First-principles data

Formula, Space group, System, Method, Remark, Surface energy per unit area [J/m2], measured
wolframite-type WMgO4, No. 13, "(001) face, 10.0 Å thick layer", DFT (PBEsol), doubtful: it includes the strain energy of another functional's geometry, 1.28, -
NbLiO2, No. 194, "(11-20) face, 7.2 Å thick layer", MACE-MPA-0+D3(BJ) (machine-learned potential), -, 1.99, -
C40 VSi2, -, "(0001) face, 8.5 Å thick layer", DFT (PBEsol), doubtful: it includes the strain energy of another functional's geometry, 2.47, -
RbLiF2, C2/c, "(001) surface, 7.7 Å film", DFT (PBE), doubtful: it includes the strain energy of another functional's geometry, 0.45, -
MoW2, No. 69, "(001) face, 20.2 Å thick layer", DFT (PBE), -, 3.20, -
Au, Fm-3m, "(110) surface, 13.0 Å film", r2SCAN+SOC, doubtful: it includes the strain energy of another functional's geometry, 1.12, "Au (fcc, Fm-3m): mean surface energy 1.4 J/m²"
Al2RhRu, No. 123, "(110) face, 10.5 Å thick layer", DFT (r2SCAN), -, 2.38, -
MgCu2SnSe4, C2/m, "(100) surface, 6.3 Å film", PET-OMAD-S (machine-learned potential), -, 0.42, -
Ta2Si, I4/mcm, "(101) surface, 3.9 Å film", DFT (PBE), -, 2.42, -
PtPd3Ni2Si3, Amm2, "(010) surface, 21.1 Å film", DFT (PBEsol), -, 2.14, -
ordered Hf0.5Ti0.5Si, No. 31, "(100) face, 5.5 Å thick layer", MACE-MPA-0 (machine-learned potential), -, 1.85, -
rock-salt AlN, -, "(110) face, 5.7 Å thick layer", DFT-LDA, doubtful: it includes the strain energy of another functional's geometry, 3.64, -
HfN, No. 194, "(10-10) face, 10.8 Å thick layer", SevenNet-0 (machine-learned potential), -, 1.94, -
PdPtFe2, No. 47, "(110) face, 6.5 Å thick layer", revPBE, doubtful: it includes the strain energy of another functional's geometry, 1.48, -
D022-TiGa3, I4/mmm, "(100) surface, 5.6 Å film", PET-OMat-S (machine-learned potential), -, 1.34, -
Mo6C5, No. 12, "(110) face, 13.3 Å thick layer", MACE-MPA-0 (machine-learned potential), -, 2.30, -
AlCuNi, No. 156, "(11-20) face, 6.7 Å thick layer", DFT (PBE), doubtful: it includes the strain energy of another functional's geometry, 1.82, -
Al3Ni2Co, No. 164, "(10-10) face, 7.0 Å thick layer", DFT-LDA, doubtful: it includes the strain energy of another functional's geometry, 2.35, -
MnAs, Pnma, "(100) surface, 10.8 Å film", DFT (PBE), doubtful: it includes the strain energy of another functional's geometry, 1.51, -
Ni5Pd, No. 12, "(100) face, 15.1 Å thick layer", DFT (PBE), doubtful: it includes the strain energy of another functional's geometry, 2.43, -
AlSb, F-43m, "(110) surface, 8.8 Å film", MS2, doubtful: it includes the strain energy of another functional's geometry, 0.69, -
ordered CdS0.8Se0.2, No. 44, "(100) face, 8.3 Å thick layer", DFT (r2SCAN), doubtful: it includes the strain energy of another functional's geometry, 0.43, -
GaCa2Sb, No. 38, "(010) face, 4.6 Å thick layer", DFT (PBEsol), -, 0.88, -
Mg6SiGe2, No. 71, "(001) face, 20.2 Å thick layer", DFT (PBEsol), -, 0.87, -